Experimentally, Co (Fm-3m) has a mean surface energy of 1.95 J/m² (solid at melting point). Within vdW-DF-cx, a (001)-oriented β-Co surface (19.3 Å film) (remark: doubtful: it includes the strain energy of another functional's geometry) is found to have a surface energy of 3.28 J/m².
Within DFT-PBEsol, a (0001) slab of SiO₂ (about 7 Å thick, with Se for the outermost O) is found to have a computed band gap of 2.30 eV.
As substituting for Si in SiC7 (space group P-42m) (under -1% of biaxial strain in the (001) plane, 1 in 4) was studied in DFT-PBE, where its lattice constant a equals 3.773 Å, its lattice constant c equals 3.859 Å, its mean distance from the doped site to its 4 nearest neighbours equals 1.809 Å and its change in volume per atom equals 0.834 %.
Within HSE06@PBE, a (010)-oriented ordered Sn₀.₅Si₀.₅O₂ surface (space group Cmmm) (12.9 Å film) is found to have an ionization potential of 8.60 eV.
Within DFT-PBE, the (11-20) surface of CoFe (space group P-6m2) (5.0 Å film) is found to have a density of states within about 0.2 eV of the Fermi level of 1.081 states/eV per atom and a largest spin moment on one atom of 2.872 μB.
Re substituting for W (site 2 of 2) in WMoSi4 (space group P2) (1 in 6) was studied in DFT-PBEsol, where its lattice constant a equals 4.578 Å, its lattice constant b equals 6.590 Å, its lattice constant c equals 7.916 Å, its mean distance from the doped site to its 10 nearest neighbours equals 2.613 Å and its change in volume per atom equals -0.112 %.
Within TPSS, Bi replacing S (BiS) (site 1 of 4) in HgMg₄ZnS₄Se₂ (space group Cm) (1 in 8) is found to have a net spin moment of the cell of 1 μB and a largest spin moment on one atom of 0.344 μB.
Within DFT-PBE, the neutral Ga self-interstitial (Gaᵢ) in ordered Ga₀.₅Al₀.₅N (space group P3m1) (32-atom cell, from the pure elements) (remark: doubtful: it includes the strain energy of another functional's geometry) is found to have a formation energy of 10.13 eV.
Within DFT-PBE, Au₃AlGa₂Te₆ (space group Cm) is found to have a density of states within about 0.4 eV of the Fermi level of 0.276 states/eV per atom.
Within HSE06@PBE, a (112̄0)-oriented Ca₂NBr surface (space group R3̄m) (5.5 Å film) is found to have an electron affinity of 2.05 eV.
Within DFT-PBE, a (112̄0)-oriented CdSe surface (space group P6₃/mmc) (10.2 Å film) is found to have a mean distance to the nearest neighbour of 2.710 Å, a distance between the film's outermost nuclei of 10.40 Å and a shortest distance between two atoms of 2.499 Å.
In experiments on Nb (Im-3m), the mean surface energy is 2.1 J/m² (high temperature, near melting point). Within DFT (LDA), the (110) surface of Nb (space group Im-3m) (9.2 Å film) is found to have a surface energy of 2.41 J/m².